## wurtzite Al₀.₆₇Sc₀.₃₃N containing 8.33 at.% yttrium relative to total cations, (0001) film, equibiaxial strain -2%, one SQS realization, cell contents Al₂₈Sc₁₆Y₄N₄₈
r2SCAN+rVV10 results
mass density ρ: 3.654 g cm⁻³
effective polar phonon frequency perpendicular to the c axis: 593 1/cm
effective frequency of polar phonons polarized along c: 494 1/cm

## amorphous phase of Ti₇₂Si₁₈N₁₀, amorphized by a melt-quench cycle
GGA-PBEsol results
remark: a learned potential made the glass
dens.: 4.60 g cm⁻³

## P42/nmc tetragonal Hf₀.₅Zr₀.₅O₂, Gd on 18.8% of cation sites, compensating O vacancies on 4.69% of O sites, fully relaxed, single Hf₁₃Zr₁₃Gd₆O₆₁ SQS
r2SCAN+rVV10 results
remark: the tetragonal cell is distorted, and is tetragonal only on average; nearer to cubic than to tetragonal
mass density ρ: 8.253 g cm⁻³
effective polar phonon wavenumber: 249 1/cm

## P42/nmc tetragonal ZrO₂, Zn on 3.12% of cation sites, compensating O vacancies on 1.56% of O sites, Zr₃₁ZnO₆₃ SQS supercell, one configuration, matched to the polar phase's (111) plane at 0% biaxial strain, own lowest-energy orientation
r2SCAN+rVV10 results
mass density ρ: 6.022 g cm⁻³
effective polar phonon wavenumber: 211 1/cm

## solid Ni(C14H23)2 (C14H23 has SMILES CC(C)c1cc(C(C)C)c(C(C)C)[cH-]1), molecular crystal, space group P-1, 1 formula unit per primitive cell
rev-vdW-DF2 results
ρ_calc: 1.207 g cm⁻³
lowest Γ-point optical phonon wavenumber: 30 1/cm

## solid Mo(C11H19N2)2(NtBu)O (C11H19N2 has SMILES CC(C)(C)c1cc(C(C)(C)C)[n-]n1), molecular crystal, space group P-1, 2 formula units per primitive cell
rev-vdW-DF2 results
ρ_calc: 1.275 g cm⁻³

## ZrO₂ with vanadium on 12.5% of its cation sites and charge-compensating vacancies on 3.12% of its cation sites, in the polar orthorhombic Pca2_1 phase, fully relaxed, single Zr₂₇V₄O₆₄ SQS
r2SCAN+rVV10 results
mass density ρ: 5.658 g cm⁻³
effective polar phonon wavenumber: 280 1/cm

## solid Ti(C8H11)2Cl2 (C8H11 has SMILES Cc1c[c-](C)cc1C), molecular crystal, space group C2/c, Z = 2 in the primitive cell
rev-vdW-DF2 results
ρ_calc: 1.489 g cm⁻³
length of the crystallographic unique axis: 6.560 angstrom

## P42/nmc tetragonal Hf₀.₅Zr₀.₅O₂, Ga on 12.5% of cation sites, compensating O vacancies on 3.12% of O sites, Hf₁₄Zr₁₄Ga₄O₆₂ SQS supercell, one configuration, matched to the polar phase's (111) plane at +2% biaxial strain, own lowest-energy orientation
r2SCAN+rVV10 results
remark: the tetragonal cell is distorted, and is tetragonal only on average
mass density ρ: 7.767 g cm⁻³
effective polar phonon wavenumber: 247 1/cm

## CoSi2 (Fm-3m), randomly placed P atoms on Si sites, 12.1 per 100 lattice sites, or 18% of the Si sites
GGA-PBEsol results
ρ_calc: 5.18 g cm⁻³
ΔV/V0 vs. the defect-free crystal with equal site count (uncertainty ≥ 0.5 percentage points): -0.7 %

## P42/nmc tetragonal HfO₂, Mg on 9.38% of cation sites, compensating O vacancies on 4.69% of O sites, fully relaxed, single Hf₂₉Mg₃O₆₁ SQS
r2SCAN+rVV10 results
remark: the tetragonal cell is distorted, and is tetragonal only on average; nearer to cubic than to tetragonal
mass density ρ: 9.903 g cm⁻³
effective polar phonon wavenumber: 268 1/cm

## amorphous-phase Mo₂C, non-spin-polarized
r2SCAN meta-GGA results
remark: not checked against measurements; a learned potential made the glass
material density: 9.02 g cm⁻³
density of states at the Fermi level: 0.53 states/(eV atom)

## orthorhombic TiAl₂ (Cmmm), site-exchange disorder, LRO parameter 0.74, ordered = 1, random = 0
GGA-PBEsol results
ρ_calc: 3.56 g cm⁻³
ΔV/V0 vs. the defect-free crystal with equal site count (uncertainty ≥ 0.5 percentage points): 1.7 %

## solid Ga2(C7H17N2)2H4 (C7H17N2 has SMILES CN(C)CC(C)(C)C[NH-]), molecular crystal, space group P21/c, Z = 2 in the primitive cell
rev-vdW-DF2 results
ρ_calc: 1.358 g cm⁻³
length of the crystallographic unique axis: 6.177 angstrom

## monoclinic (P21/c) ZrO2 with Gd on 12.5% of the cation sites and compensating vacancies on 3.12% of the O sites, clamped to the polar phase's (001) plane at -2% biaxial strain, in its own lowest orientation, one quasi-random Zr28Gd4O62 cell
r2SCAN+rVV10 results
mass density ρ: 6.212 g cm⁻³
effective polar phonon wavenumber: 350 1/cm

## cubic CoSi (P2₁3), random distribution of cobalt vacancies, defect-to-lattice-site ratio 12.0:100, corresponding to 24% of the cobalt positions
GGA-PBEsol results
ρ_calc: 5.95 g cm⁻³
ΔV/V0 vs. the defect-free crystal with equal site count (uncertainty ≥ 0.5 percentage points): -3.5 %